ordered AlTe0.5Se0.5 [R3m] was studied in PBE+D3(BJ), where its volumetric mass density equals 3.951 g cm⁻³, its average nearest-neighbor distance equals 2.549 angstrom, its a-axis lattice constant equals 3.902 angstrom and its average distance from the Al site to its 4 nearest neighbors equals 2.565 angstrom.
Zr2CaBaO6 [P4/mmm] was studied in PBE, where its E_f equals -3.19 eV per atom.
Within PET-MAD-S 1.6 (machine-learned potential), cubic CdF2 is found to have an E_f of -2.52 eV per atom. Measurements on CdF2 (Fm-3m) find a formation enthalpy of -700.4 kJ/mol (C1 (fluorite), 298.15 K).
Within RPBE+D3, CsCl [P6_3/mmc] (remark: doubtful: it includes the strain energy of another functional's geometry) is found to have an energy difference ΔE vs. the rock salt (B1) structure of 80.77 meV per atom.